an O vacancy with added F near the interface of SiO2 on Si0.75Ge0.25(001) strained to Si, 5.6 Å into the amorphous SiO2 from interface 1 | HSE06 (remark: one site in one model; not checked against measurements) | binding energy (positive if bound) relative to interstitial F 5.3 Å into the amorphous SiO2 (Fermi level at the VBM of Si0.75Ge0.25) 2.34 eV | binding energy (positive if bound) relative to interstitial F 5.3 Å into the amorphous SiO2 (Fermi level at mid-gap of Si0.75Ge0.25) 1.42 eV | binding energy (positive if bound) relative to interstitial F 5.3 Å into the amorphous SiO2 (Fermi level at the CBM of Si0.75Ge0.25) 0.66 eV